{"compound": "InGaZnO4 in the amorphous state", "system": "O atom (neighbours Ga at 1.79 Å (which has 4 O), Ga at 1.80 Å (4 O); 2.88 Å from the defect) at an O vacancy holding one H (charge -1; as H on metal; the missing O was bonded to 1 In, 1 Ga and 1 Zn; nearest metals Zn at 2.0 Å, In at 2.1 Å, Ga at 2.2 Å, Ga at 2.6 Å and Ga at 2.9 Å)", "method": "r2SCAN meta-GGA", "remark": "such values missed their lab check; a learned potential made the glass; it may ionize in a larger cell; metals trap two of the electrons, and in HSE06 such forms are almost never as stable as charge +1", "¹⁷O QCC (C_Q) [MHz]": -5.47, "η_Q": 0.89}